Computed values

compound & system & method & remark & result \\
\hline
amorphous gallium zinc oxide with an atomic Ga:Zn ratio of 1:5 & O atom (neighbours Ga at 1.88 Å (which has 4 O), Zn at 1.94 Å (4 O), Zn at 2.05 Å (4 O), Zn at 2.27 Å (4 O); 2.79 Å from the defect) at an O vacancy (charge +2; the missing O was bonded to 4 Zn; nearest metals Zn at 2.1 Å, Zn at 2.6 Å, Zn at 2.7 Å, Zn at 2.8 Å and Zn at 3.4 Å) & HSE06 on r2SCAN geometries & such values missed their lab check; a learned potential made the glass & C_Q (e²qQ/h) of ¹⁷O 3.12 MHz; asymmetry parameter η of the electric field gradient tensor 0.63 \\
amorphous In-Ga oxide (In:Ga = 3:1) & O atom (bonded to 1 In and 2 Ga; to 2 Ga without the defect; 2.45 Å from the defect) at interstitial H (charge -1; as H on metal; nearest metals Ga at 1.7 Å, In at 2.3 Å, Ga at 2.9 Å, Ga at 3.2 Å and In at 3.3 Å) & HSE06 on r2SCAN geometries & such values missed their lab check; a learned potential made the glass; usually not the lowest form at this charge & C_Q (e²qQ/h) of ¹⁷O -3.39 MHz \\